Crystal	Symmetry	Theory	Volume [Å³ per atom]
cubic CsRbZnS	F-43m	DFT-PBEsol	32.6